compound, space group, system, theory, remark, result
diamond cubic Si, Fd-3m, "Zn on Si's site, net spin 1 μB at charge -1 and 0 μB at charge -2", HISS, this level is far from its measurements; such values missed their lab check, classical (Franck-Condon) emission energy for radiative electron capture at charge -1 0.38 eV; vertical electron photoionization energy of the defect in charge state -2 0.77 eV; vertical emission energy for radiative capture of a hole by the defect in charge state -2 0.65 eV; vertical photoionisation energy for hole release from charge state -1 1.04 eV
α-Al₂O₃, R3̄c, "B interstitial, Δμi = 0 for all elements, relative to the elemental phases", rev-vdW-DF2 with HSE06 band edges, a lower state may be missing; an unsure finite-size correction; not checked against measurements, energy of defect formation with the Fermi level at the gap centre 3.62 eV; preferred defect charge q with the electron chemical potential at mid-gap 3 e
SiC, P63mc, "interstitial F at the C core of the basal 90° Shockley partial, 4H polytype, Burgers vector 1/3⟨1-100⟩, line along ⟨11-20⟩, glide plane (0001), core structure: glide set, with the single-period reconstruction, one defect per 12.3 Å of line", r2SCAN, "this method missed its lab check in Si; the clean core has a lower form, which was corrected for; the core shifts or is rebuilt, so it depends on the defects' spacing", "segregation energy from the bulk (charge state -1) to the dislocation core (charge state +2), Fermi level at mid-gap, sign chosen so that positive means attraction 2.22 eV; segregation energy to the dislocation for charge state +1, sign chosen so that positive means attraction 3.77 eV; segregation energy to the dislocation for charge state -1, sign chosen so that positive means attraction 1.61 eV"
CF₂I + F⁺ + 2e⁻ channel in the electron ionization of gas-phase CF₃I, -, -, r²SCAN-D4//ωB97X-D3(BJ), -, reaction threshold energy from thermochemistry at 0 K 22.50 eV
amorphous InGaZn₄O₇ with an amorphous Al₂O₃ overlayer, -, Zn atom (bonded to 4 O at 1.89 to 2.07 Å and 1 Zn at 2.70 Å; 3.2 Å from the defect's centre; 4.4 Å into the amorphous InGaZn4O7 from the interface) at C on O's site with added H (charge +3; 1.8 Å into the amorphous InGaZn4O7 from the interface) in a stack, HSE06 ΔSCF, atoms' shifts narrowly missed their lab check; one small model of the interface; includes a wider rearrangement of the stack; a lower structure may be missing, "EB(Zn 2p, with defect) − EB(Zn 2p, same atom without defect) 1.22 eV"
rutile TiO₂, P4₂/mnm, "Mg incorporated on the Ti sublattice, charge -1, spin 1/2, about Cs symmetry, nucleus: O with 3 Ti at 1.93 to 1.99 Å, 2.72 Å from the atom with the most spin, mean of 2 alike", r²SCAN on HSE06 geometries, this charge is never the stable one; in a test radical the isotropic part was over 25% off the all-electron value, ¹⁷O A_iso -9.27 MHz; uniaxial hyperfine constant b of the oxygen-17 nucleus (A∥ = a + 2b) -6.88 MHz
tetragonal YPd₂Si₂ (yttrium palladium silicide), I4/mmm, -, PBEsol + Boltzmann transport, the same calculation in r2SCAN missed its lab check, "ρa(295 K), phonon-limited 21.6 μΩ·cm; phonon-limited electrical resistivity along c at 295 K 8.96 μΩ·cm; average electrical resistivity over crystal directions at 295 K, phonon scattering only 14.7 μΩ·cm"
Si–O bond cleavage by H₃PO₄ in the low-k organosilicate cluster model Si(CH₃)₂F-OSiH₃ in aqueous solution, -, "plus 3 explicit H2O, etchant conc. 1 M, proceeding associatively", ωB97M-V/C-PCM//B3LYP-D4, this method missed its lab check, activation free energy at 25 °C (largest rise from the reactants or any earlier minimum) 96.0 kJ mol⁻¹; log10 of the reaction rate per bond in 1/s from the Eyring equation at 25 °C with 1 M etchant -4.0
reaction AlH(N(CH3)2)2* → Al(N(CH3)2)2* + H* on Al-terminated θ-CuAl2(001), -, -, harmonic transition-state theory on rev-vdW-DF2, this method missed its lab check on barriers, "log10 of the forward rate constant in s⁻¹ at 200 °C 5.9; log10 of the forward rate constant in s⁻¹ at 300 °C 7.4; log10 of the forward rate constant in s⁻¹ at 400 °C 8.4; common logarithm of the rate constant of the back reaction in s⁻¹ per site, at 300 °C and unit coverages 10.2; common logarithm of the reaction probability per molecule striking the surface from the gas at 300 °C 0.0"
H_ad on the (100) face of Cu, -, "1.7 hydrogen atoms per square nanometre, energetically most favourable site", rev-vdW-DF2, -, height of H relative to the top atomic plane of the clean surface 0.64 Å; nearest-neighbor H–Cu distance 1.87 Å; atoms-in-molecules (AIM) charge of hydrogen -0.25 e
amorphous ternary oxide containing indium and zinc in a mole ratio of 1 to 3, -, "O atom (bonded to 1 In and 3 Zn; 2.71 Å from the defect) at interstitial H (charge -1; as H on metal; nearest metals Zn at 1.6 Å, Zn at 1.7 Å, In at 2.7 Å, Zn at 2.7 Å and In at 2.8 Å)", LAK on r²SCAN geometries, such values missed their lab check; a learned potential made the glass; usually not the lowest form at this charge, electric quadrupole coupling constant C_Q of the O-17 nucleus 2.43 MHz
gas-phase protolysis Ru(C2H5)Cp(CO)2 + HCl → Ru(C2H5)Cl(CO)2 + CpH, -, -, ωB97X-D3(BJ), -, "distance between the Ru and C atoms of the reacting bond in the first reactant 2.25 Å; Ru-C Mayer BO (reacting bond, reactant 1) 1.82; q_Hirshfeld(Ru) in the first reactant 0.33 e; r(H-Cl) for the reacting bond of reactant 2 1.28 Å; MBO of the reacting H–Cl bond in reactant 2 0.99"
hydrolysis of the Si–N bond in the silicon nitride cluster model Si(NH₂)₂(OH)-NHSiH₃ by water in aqueous solution, -, associative reaction in pure water with 3 more waters included explicitly, ωB97M-V/SMD//B3LYP-D4, this method missed its lab check, "electronic energy ΔE of the prereaction complex referenced to the free reactants -30.6 kJ mol⁻¹; electronic energy of the Si–O bond-forming first transition state with respect to the separated reactants 7.0 kJ mol⁻¹; electronic energy of INT1 (adduct) relative to the isolated reactants 2.8 kJ mol⁻¹; Eel(TS2, 2 H transfers) − Eel(separated reactants) 13.6 kJ mol⁻¹; electronic energy ΔE of intermediate 2 (adduct) referenced to the free reactants -71.1 kJ mol⁻¹; electronic energy of the third saddle point (H transfer) relative to the separated-reactant limit -26.0 kJ mol⁻¹"
the gas-phase reaction MnCp2 + HF → MnCpF + CpH, -, -, ωB97M(2)//PBE0-D3(BJ), not checked against measurements; a ground state's spin is unsure; the reactants first form a complex; the barrier from the reactants' complex may be much higher, "enthalpy of activation at 298 K (one step, relative to separated reactants) 1.9 kJ mol⁻¹"
gas-phase ion-pair formation e⁻ + PhOMe → Ph⁻ + OCH3⁺ (rearranged) + e⁻, -, parent molecule: anisole, CCSD(T)//ωB97X-D3(BJ), not checked against measurements, reaction threshold energy from thermochemistry at 0 K 10.36 eV
layer of H adatoms on Si-terminated PtSi (011) (axes b < a < c), -, in-plane cell area 1.58 nm², rev-vdW-DF2, not checked against measurements, "average formation energy per adsorbate with respect to H₂ gas, 0.6 adsorbates/nm² -0.64 eV; average formation energy per adsorbate with respect to H₂ gas, 2.5 adsorbates/nm² -0.65 eV; average formation energy per adsorbate with respect to H₂ gas, 5.1 adsorbates/nm² -0.64 eV; average formation energy per adsorbate with respect to H₂ gas, 7.6 adsorbates/nm² -0.41 eV; average formation energy per adsorbate with respect to H₂ gas, 10.1 adsorbates/nm² -0.30 eV; average formation energy per adsorbate with respect to H₂ gas, 12.7 adsorbates/nm² -0.16 eV"
surface reaction Zn(C₂H₅)Cl_ads → Zn(C₂H₅)_ads + Cl_ads on single-crystal Mo(110), -, -, r²SCAN+rVV10//rev-vdW-DF2, "the same calculation in rev-vdW-DF2 missed its lab check; no saddle, as the path falls straight to the products; a reactant or product has no intact minimum", "apparent barrier along the proposed path, referenced to the gas-phase reactant -1.96 eV"
low-density a-InGaZnO₄ model with ρ = 5.24 g·cm⁻³, -, "H atom (neighbours In at 1.75 Å (which has 3 O); nearest O at 2.97 and 2.97 Å) at an O vacancy holding one H (charge 0; as H on metal; the missing O was bonded to 2 In and 2 Zn; nearest metals In at 2.1 Å, Zn at 2.4 Å, In at 2.4 Å, Zn at 2.6 Å and Ga at 4.1 Å)", LAK on r²SCAN geometries, not checked against measurements; a learned potential made the glass; this form is never the stable one in HSE06, isotropic part of the ¹H hyperfine tensor 14.1 MHz; ¹H HFCC (smallest-magnitude principal component) 8.1 MHz; middle eigenvalue of the ¹H hyperfine matrix (ordered by magnitude) 8.8 MHz; largest-magnitude principal value of the ¹H hyperfine tensor 25.4 MHz
amorphous In-Ga-Zn-O (In:Ga:Zn = 1:3:2), -, "O atom (bonded to 1 In, 1 Ga and 1 Zn; 3.69 Å from the defect) at interstitial H (charge -1; as a hydroxyl; nearest metals Zn at 2.2 Å, Ga at 2.5 Å, Ga at 2.7 Å, In at 2.8 Å and Ga at 3.0 Å)", HSE06 on r²SCAN geometries, "such values missed their lab check; a learned potential made the glass; it may ionize in a larger cell; metals trap two of the electrons, and in HSE06 such forms are almost never as stable as charge +1; includes a lasting rearrangement of the glass", electric quadrupole coupling constant C_Q of the O-17 nucleus 2.67 MHz
amorphous In-Ga-Zn-O (In:Ga:Zn = 3:2:1), -, "O atom (bonded to 2 In and 2 Ga; 3.98 Å from the defect) at an O vacancy holding one H (charge -1; as H on metal; the missing O was bonded to 3 In and 1 Ga; nearest metals Ga at 1.6 Å, In at 1.7 Å, In at 2.3 Å, In at 2.5 Å and Ga at 3.7 Å)", HSE06 on r²SCAN geometries, "such values missed their lab check; a learned potential made the glass; it may ionize in a larger cell; metals trap two of the electrons, and in HSE06 such forms are almost never as stable as charge +1", electric quadrupole coupling constant C_Q of the O-17 nucleus 2.82 MHz
tetragonal Mo₂N (molybdenum nitride), I4₁/amd, "randomly distributed Mo vacancies, 12.0 defects per 100 lattice sites, i.e. 18% of the Mo sublattice", r²SCAN on PBEsol geometries, "the perfect host distorts too; even the perfect host changes shape in PBEsol, so it may not keep this structure", approximate Mo share of the projected DOS at the Fermi level 93 %; approximate N share of the projected DOS at the Fermi level 7 %
adlayer of iPr-amd on Si-terminated NiSi2(111), -, "1.54 nm² cell, iPr-amd: N,N'-diisopropylacetamidinate", rev-vdW-DF2, not checked against measurements, "adsorbate formation energy, averaged over all adsorbates at 0.7/nm², with respect to CH₄(g), NH₃(g) and H₂(g) 5.37 eV; adsorbate formation energy, averaged over all adsorbates at 1.3/nm², with respect to CH₄(g), NH₃(g) and H₂(g) 5.37 eV; adsorbate formation energy, averaged over all adsorbates at 2.0/nm², with respect to CH₄(g), NH₃(g) and H₂(g) 5.75 eV; adsorbate formation energy, averaged over all adsorbates at 2.6/nm², with respect to CH₄(g), NH₃(g) and H₂(g) 6.04 eV"
β-Si₃N₄, -, "interstitial As (Asᵢ) diffusion, path: the lowest for long-range travel along one line, charge -1", r2SCAN, not checked against measurements, "activation energy for migration under hydrostatic strain, volume change -1.5% 0.380 eV; activation energy for migration under hydrostatic strain, volume change +1.5% 0.454 eV; migration barrier Em (ε_biaxial = -2%, (001) plane) 0.299 eV; migration barrier Em (ε_biaxial = +2%, (001) plane) 0.513 eV; activation energy for migration in the most favorable orientation, uniaxially stressed along [100] to -1% strain 0.331 eV; activation energy for migration in the most favorable orientation, uniaxially stressed along [100] to +1% strain 0.390 eV"
gas-phase reaction Ru(EtCp)2 + H2O → Ru(EtCp)(OH) + EtCpH, -, -, transition-state theory on ωB97M(2)//PBE0-D3(BJ), not checked against measurements; the saddle lies below the separated products; the barrier from the reactants' complex may be much higher, base-10 logarithm of the per-molecule reaction rate in s⁻¹ at 200 °C and p(co-reactant) = 100 Pa -22.4; base-10 logarithm of the per-molecule reaction rate in s⁻¹ at 300 °C and p(co-reactant) = 100 Pa -16.7; base-10 logarithm of the per-molecule reaction rate in s⁻¹ at 400 °C and p(co-reactant) = 100 Pa -13.7